orthorhombic Na2AuSb (Cmcm, no. 63)
functional: r²SCAN
net magnetization: 0.00 μB/atom

D022 TaNi3, (001)-oriented surface, treated as non-magnetic
functional: r²SCAN
surface energy γ: 2.79 J m⁻²

monoclinic Sr2Mg2Bi3 (C2/m, no. 12)
functional: r2SCAN+rVV10
bulk modulus B0: 36 GPa

BiTaO4 (Pbcn)
functional: r2SCAN+rVV10
net magnetization: 0.00 μB/atom